DFT results

formula	space group	case	functional	result
Mg<sub>2</sub>S<sub>2</sub>Cl<sub>3</sub>	C2	-	r2SCAN	E<sub>f</sub> -1.55 eV per atom
Ba2Al2S5	C2/c	start: r²SCAN	G0W0 from r2SCAN	minimum direct gap from r²SCAN-based G₀W₀ 5.29 eV; energy difference between the lowest direct and fundamental quasiparticle gaps (G₀W₀, r²SCAN starting point) 0.12 eV